DFT results

| Formula | Symmetry | Functional | Result |
|---|---|---|---|
| Zr6CoSe2 | P-62m | r²SCAN | resistivity times mean free path along worst axis 54.6 ×10⁻¹⁶ Ω m² |
| AlAg₆Mg₈ | #148 | r²SCAN | resistivity times mean free path along worst axis 14.9 ×10⁻¹⁶ Ω m² |
| Pt₂Rh₉Co | #123 | r²SCAN | resistivity times mean free path along worst axis 6.78 ×10⁻¹⁶ Ω m²; spin polarisation of current -10 % |
| RhSb₂O₆ | #136 | r²SCAN | resistivity times mean free path along worst axis 59.8 ×10⁻¹⁶ Ω m² |
| Cu₅Ni₅Sr₂ | #47 | r²SCAN | resistivity times mean free path along worst axis 27.9 ×10⁻¹⁶ Ω m² |
| Pt2CuZn8 | Immm | r²SCAN | resistivity times mean free path along worst axis 13.5 ×10⁻¹⁶ Ω m² |
| IrNi₁₄Ge | #38 | r²SCAN | resistivity times mean free path along worst axis 13.1 ×10⁻¹⁶ Ω m²; spin polarisation of current 38 % |
| Ho3Ir2Ge3 | Cmcm | r²SCAN | resistivity times mean free path along worst axis 33.9 ×10⁻¹⁶ Ω m² |
| Sn₃Ti₅Si | #193 | r²SCAN | resistivity times mean free path along worst axis 29.4 ×10⁻¹⁶ Ω m² |
| Ni₇MnAs₂ | #139 | r²SCAN | resistivity times mean free path along worst axis 23.6 ×10⁻¹⁶ Ω m² |
| Ba2SrCu | Cmcm | r²SCAN+rVV10 | resistivity times mean free path along worst axis 38.2 ×10⁻¹⁶ Ω m²; spin polarisation of current 13 % |
| TiMoS3 | P21/m | r²SCAN | resistivity times mean free path along worst axis 43.5 ×10⁻¹⁶ Ω m² |